Simulation summary

According to r²SCAN+rVV10, the band of the C-C stretch of CH bonded to two C and Ru (mixed with the bend of CH bonded to two C and Ru; the higher in wavenumber of 2 such; 2 modes per cell) at the reacting site before the step O-Ru(C5H5)* + H2O + H2O → O-Ru(OH)* + CpH + H2O (earlier: RuCp2 binds at O-H and loses Cp as CpH) on Q³ α-cristobalite SiO₂(101) surface (4.9 SiOH nm⁻²) (in-plane cell area of 1.6 nm²) (remark: not checked against measurements) has an infrared intensity per cell for polarization perpendicular to the surface of 0.6 km/mol.